## MgAg2Cu (I-4m2), (100) surface, 5.9 Å film
v2-sregTM results
DOS within ~0.2 eV of E<sub>F</sub>: 0.381 states/eV per atom

## Sc<sub>3</sub>RhGaAl<sub>2</sub>Sn<sub>2</sub>, (010)-cut slab, t<sub>film</sub> ≈ 12 Å, surface ∥ parent {10-10}_hex, Zr replacing the outermost Sc
r²SCAN results
DOS within ~0.2 eV of E<sub>F</sub>: 0.248 states/eV per atom

## LaZr2Sn (Cmcm), (001) surface, 6.6 Å film
HSE results
DOS within ~0.2 eV of E<sub>F</sub>: 0.960 states/eV per atom

## MgZnIn, (11-20) film, about 9 Å thick, with Al for the outermost In
GGA-PBEsol results
DOS within ~0.2 eV of E<sub>F</sub>: 0.503 states/eV per atom

## Y3Co2Ni (P4/mmm), (110) surface, 9.4 Å film
r²SCAN results
DOS within ~0.2 eV of E<sub>F</sub>: 0.648 states/eV per atom
spin polarisation in the vicinity of the Fermi level: -8.43 %
maximum atom-resolved spin moment: 1.545 μB

## FePdNi<sub>3</sub> (No. 2), (100) face, thickness t = 8.2 Å
GGA-PBEsol results
DOS within ~0.2 eV of E<sub>F</sub>: 1.090 states/eV per atom
spin polarisation in the vicinity of the Fermi level: -67.95 %
maximum atom-resolved spin moment: 2.957 μB

## CrAl<sub>3</sub>, (0001)-cut slab, about 9 Å thick, with gallium in place of the outermost aluminum
MS0 results
DOS within ~0.2 eV of E<sub>F</sub>: 0.501 states/eV per atom
spin polarisation in the vicinity of the Fermi level: -15.05 %
maximum atom-resolved spin moment: 3.178 μB

## MoP, (110) film, about 8 Å thick, with As for the outermost P
DFT-LDA results
DOS within ~0.2 eV of E<sub>F</sub>: 0.826 states/eV per atom

## TaNiGa (No. 187), (11-20) face, thickness t = 4.1 Å
GGA-PBEsol results
DOS within ~0.2 eV of E<sub>F</sub>: 0.950 states/eV per atom

## NiWP<sub>2</sub> (No. 194)
HSEsol results
DOS within ~0.2 eV of E<sub>F</sub>: 0.188 states/eV per atom

## Sm-type metallic lithium, (0001) face, thickness t = 5.0 Å
GGA-PBEsol results
DOS within ~0.2 eV of E<sub>F</sub>: 0.541 states/eV per atom

## CaIr<sub>4</sub>Si<sub>2</sub> (No. 136), (001) face, thickness t = 3.8 Å
r²SCAN results
DOS within ~0.2 eV of E<sub>F</sub>: 0.718 states/eV per atom

## HfTaGe (P4/nmm), (001) surface, 22.2 Å film
r²SCAN results
DOS within ~0.2 eV of E<sub>F</sub>: 0.699 states/eV per atom

## iridium monoboride (No. 187), (11-20) face, thickness t = 7.5 Å
GGA-PBEsol results
DOS within ~0.2 eV of E<sub>F</sub>: 0.472 states/eV per atom

## ordered Nb<sub>2</sub>W<sub>0.5</sub>Mo<sub>2.5</sub> (No. 123), (110) face, thickness t = 9.0 Å
vdW-DF3-opt2 results
remark: doubtful
DOS within ~0.2 eV of E<sub>F</sub>: 0.811 states/eV per atom

## Y<sub>5</sub>CuGa<sub>4</sub> (No. 123), (101) face, thickness t = 6.8 Å
r²SCAN results
DOS within ~0.2 eV of E<sub>F</sub>: 0.681 states/eV per atom